Simulation summary

At the PBEsol level, GeSiC2 [P3m1] shows a heat of formation of 0.46 eV per atom.
According to PBEsol+D3, tetragonal La2AsN [#123] has a heat of formation of -1.23 eV per atom.
According to RPA@r2SCAN, tetragonal TaWN [#129] has a heat of formation of -0.78 eV per atom.
At the MACE-MPA-0 (machine-learned potential) level, cubic Nb6AlSnC2 [#225] shows a heat of formation of -0.31 eV per atom.
At the MS0 level, CdZn4O5 [I4/mmm] (remark: doubtful: it includes the strain energy of another functional's geometry) shows a heat of formation of -1.24 eV per atom.
According to BEEF-vdW, cubic BaMgBiTaO6 [#216] has a heat of formation of -2.47 eV per atom.
At the PBEsol level, tetragonal Sr2Ag3GaSn4 [#115] shows a heat of formation of -0.41 eV per atom.
According to HSE06, tetragonal TiMnSe8 [#89] (remark: doubtful: it includes the strain energy of another functional's geometry) has a heat of formation of -0.20 eV per atom.
At the r2SCAN+rVV10 level, Mn4AlC2As [P-6m2] (spins ferromagnetic) shows a heat of formation of -0.17 eV per atom.
At the MACE-MPA-0 (machine-learned potential) level, orthorhombic LaTiNO2 [#51] shows a heat of formation of -2.79 eV per atom.
At the HSE06 level, rhombohedral Ti2CoAl3 [#166] (remark: doubtful: it includes the strain energy of another functional's geometry) shows a heat of formation of -0.35 eV per atom.
According to PBEsol, orthorhombic HfSi [#65] has a heat of formation of -0.53 eV per atom. In experiments on HfSi (Pnma), the formation enthalpy is -142 kJ/mol (298 K).